Calculated properties

1. non-crystalline In-Ga oxide of metal composition In:Ga = 1:5, Ga atom (with a share of the trapped electrons; neighbours O at 1.89, 1.92 and 1.92 Å; H at 2.13 Å; nearest metal Ga at 2.39 Å; 1.44 Å from the defect) at an O vacancy holding one H (charge -1; as H on metal; the missing O was bonded to 1 In and 2 Ga; nearest metals Ga at 1.4 Å, Ga at 1.6 Å, In at 2.4 Å, Ga at 2.9 Å and Ga at 3.4 Å): HSE06 ΔSCF on r²SCAN geometries (remark: not checked against measurements; a learned potential made the glass; metals trap two of the electrons, and in HSE06 such forms are almost never as stable as charge +1; without the cell's charged background, about 0.2 eV higher per unit of positive charge) Ga 2p binding energy relative to the average for gallium in the defect-free film -0.66 eV
2. the reaction CH3Cl* → CH3* + Cl* on Al/Cu-terminated θ-CuAl2(101): harmonic transition-state theory on RPBE//rev-vdW-DF2 log10(k_1/s⁻¹), forward step, T = 200 °C 3.5, log10(k_1/s⁻¹), forward step, T = 300 °C 5.0, log10(k_1/s⁻¹), forward step, T = 400 °C 6.0, log10 of the backward rate constant in site⁻¹ s⁻¹ at 300 °C and unit coverages -9.5, reactive sticking coefficient at 300 °C (log10) -10.6
3. monoclinic hafnium oxide, defect pair of Li at an interstitial site and Ti at the Hf position (Li_i–Ti_Hf), net spin 1 μB at charge +2 and 0 μB at charge +1: HISS (remark: the same atoms are lower as another defect; such values missed their lab check) classical (Franck-Condon) emission energy for radiative electron capture at charge +2 4.41 eV
4. near-interface V_Si in the Hf0.5Zr0.5O2/SiO2/Si(001) gate stack, 1.7 Å into the Si from interface 1, the upper (001) face of Si against SiO2, at a site bonded to 4 Si: TASK (remark: one site in one model; one charge is only metastable; a nearby site is lower; a lower state of another sort isn't counted; includes a wider rearrangement of the stack; not converged with the cell's size; the same calculation in HSE06 missed its lab check) E(0/-2) − E_V, with E_V of Si 1.33 eV